Within RPBE//rev-vdW-DF2, an adlayer of SiH on Si-terminated TiSi2(111) in the C54 phase (1.36 nm² cell) (remark: not checked against measurements) is found to have a mean formation energy per adsorbate (0.7 per nm², against SiH4(g) and H2(g)) of 0.19 eV.
Within optB88-vdW//rev-vdW-DF2, an adlayer of TiCp on Si-terminated TiSi(210) (axes b < c < a) (1.95 nm² cell) (remark: not checked against measurements; at best metastable in rev-vdW-DF2) is found to have a mean formation energy per adsorbate (4.6 per nm², against Ti(s), CH4(g) and H2(g)) of 4.54 eV.
Within r²SCAN+rVV10//rev-vdW-DF2, BH* on Mo(111) (1.2 nm² cell) (remark: lies above a mixture of thinner and denser layers in rev-vdW-DF2) is found to have a mean formation energy per adsorbate (2.5 per nm², against BH3(g) and H2(g)) of -2.29 eV.
an adlayer of IrCp on Ir(211) (1.09 nm² cell) was studied in rev-vdW-DF2 (remark: not checked against measurements; a forced packing, past saturation), where its mean formation energy per adsorbate (5.5 per nm², against Ir(s), CH4(g) and H2(g)) equals 6.16 eV.
Within optB88-vdW//rev-vdW-DF2, the CH3C* adlayer on β-Mo2N(001) (Mo/N termination) (1.08 nm² cell) (remark: not checked against measurements) is found to have a mean formation energy per adsorbate (7.4 per nm², against CH4(g) and H2(g)) of 1.75 eV, a mean formation energy per adsorbate (8.3 per nm², against CH4(g) and H2(g)) of 1.92 eV and a mean formation energy per adsorbate (9.3 per nm², against CH4(g) and H2(g)) of 2.03 eV.
Within r²SCAN+rVV10//rev-vdW-DF2, a layer of adsorbed SiH on Mo/Si-terminated tetragonal MoSi2(110) (1.25 nm² cell) (remark: not checked against measurements; at best metastable in rev-vdW-DF2) is found to have a mean formation energy per adsorbate (11.2 per nm², against SiH4(g) and H2(g)) of -0.54 eV.
Within optB88-vdW//rev-vdW-DF2, BH* on Ni(111) (0.85 nm² cell) (remark: not checked against measurements; the surface itself rearranges; at best metastable in rev-vdW-DF2) is found to have a mean formation energy per adsorbate (23.6 per nm², against BH3(g) and H2(g)) of -0.97 eV.
an adlayer of EtCp on Co/Si-terminated CoSi(100) (1.56 nm² cell) was studied in rev-vdW-DF2 (remark: not checked against measurements; lies above a mixture of thinner and denser layers in rev-vdW-DF2), where its mean formation energy per adsorbate (3.2 per nm², against CH4(g) and H2(g)) equals 6.24 eV.
CH3C* on Cu(111) (0.9 nm² cell) was studied in rev-vdW-DF2 (remark: at best metastable in rev-vdW-DF2), where its mean formation energy per adsorbate (10.0 per nm², against CH4(g) and H2(g)) equals 3.26 eV and its mean formation energy per adsorbate (11.1 per nm², against CH4(g) and H2(g)) equals 3.55 eV.
Within RPBE//rev-vdW-DF2, an adsorbed layer of SiF on Si-terminated Mo3Si(110) (1.35 nm² cell) (remark: not checked against measurements) is found to have a mean formation energy per adsorbate (0.7 per nm², against HF(g), SiH4(g) and H2(g)) of -1.29 eV, a mean formation energy per adsorbate (3.0 per nm², against HF(g), SiH4(g) and H2(g)) of -1.38 eV, a mean formation energy per adsorbate (5.9 per nm², against HF(g), SiH4(g) and H2(g)) of -1.21 eV, a mean formation energy per adsorbate (8.9 per nm², against HF(g), SiH4(g) and H2(g)) of -1.08 eV and a mean formation energy per adsorbate (11.8 per nm², against HF(g), SiH4(g) and H2(g)) of -0.84 eV.
an adlayer of atomic F on Ru(0001) (1.02 nm² cell) was studied in rev-vdW-DF2 (remark: a forced packing, past saturation), where its mean formation energy per adsorbate (23.6 per nm², against F2(g)) equals -1.54 eV.
Within r²SCAN+rVV10//rev-vdW-DF2, an adlayer of RuCp on Ru/Si-terminated CsCl-type RuSi(110) (0.97 nm² cell) (remark: not checked against measurements; at best metastable in rev-vdW-DF2; a forced packing, past saturation) is found to have a mean formation energy per adsorbate (5.1 per nm², against Ru(s), CH4(g) and H2(g)) of 7.18 eV.
an adsorbed layer of SiH on Si-terminated TaSi2(10-12) (1.53 nm² cell) was studied in r²SCAN+rVV10//rev-vdW-DF2 (remark: not checked against measurements), where its mean formation energy per adsorbate (0.7 per nm², against SiH4(g) and H2(g)) equals -0.73 eV, its mean formation energy per adsorbate (2.0 per nm², against SiH4(g) and H2(g)) equals -0.81 eV, its mean formation energy per adsorbate (3.9 per nm², against SiH4(g) and H2(g)) equals -0.79 eV, its mean formation energy per adsorbate (5.9 per nm², against SiH4(g) and H2(g)) equals -0.66 eV and its mean formation energy per adsorbate (9.8 per nm², against SiH4(g) and H2(g)) equals -0.44 eV.
Within r²SCAN+rVV10//rev-vdW-DF2, an adlayer of atomic Ni on Ni-terminated δ-Ni2Si(100) (axes b < a < c) (1.05 nm² cell) (remark: not checked against measurements; lies above a mixture of thinner and denser layers in rev-vdW-DF2; may include the slab's own magnetism) is found to have a mean formation energy per adsorbate (7.6 per nm², against Ni(s)) of 0.33 eV, a mean formation energy per adsorbate (11.5 per nm², against Ni(s)) of 0.36 eV, a mean formation energy per adsorbate (13.4 per nm², against Ni(s)) of 0.34 eV and a mean formation energy per adsorbate (17.2 per nm², against Ni(s)) of 0.27 eV.
Within rev-vdW-DF2, a homoepitaxial Rh adatom layer on Rh(211) (1.07 nm² cell) (remark: not checked against measurements; lies above a mixture of thinner and denser layers in rev-vdW-DF2) is found to have a mean formation energy per adsorbate (3.7 per nm², against Rh(s)) of 0.12 eV, a mean formation energy per adsorbate (7.5 per nm², against Rh(s)) of 0.08 eV, a mean formation energy per adsorbate (9.4 per nm², against Rh(s)) of 0.06 eV, a mean formation energy per adsorbate (13.1 per nm², against Rh(s)) of 0.05 eV and a mean formation energy per adsorbate (15.0 per nm², against Rh(s)) of 0.04 eV.
Within optB88-vdW//rev-vdW-DF2, an adlayer of TiCp on Al-terminated Al3Ti(110) (1.4 nm² cell) (remark: not checked against measurements; the program warned about an electronic state) is found to have a mean formation energy per adsorbate (1.4 per nm², against Ti(s), CH4(g) and H2(g)) of 3.90 eV and a mean formation energy per adsorbate (4.3 per nm², against Ti(s), CH4(g) and H2(g)) of 4.29 eV.